- bare α-Al2O3(0001), reaction SiH2(NEt2)2 → SiH2(NEt2)* + NEt2* (dissociative adsorption), 1.37 nm² supercell: r2SCAN+rVV10 (remark: the saddle may be that of another motion) change in the cell's outward dipole (at the transition state, from the surface before the step) -0.25 e Å